Task: estimate the r²SCAN on r²SCAN+rVV10 geometries result for the reaction Si-O + HCl → Si-Cl + H-O of one molecule with one Si-O bond in densified non-crystalline SiO2 (single site chosen for a low-energy product: bond length 1.65 Å, Si under attack with 4 O neighbors, departing O with 2 Si neighbors and a bond angle of 123°) (remark: not checked against measurements; the glass is a bond-switching model).
Answer: reactant complex energy with respect to the isolated molecule and the empty glass 0.83 eV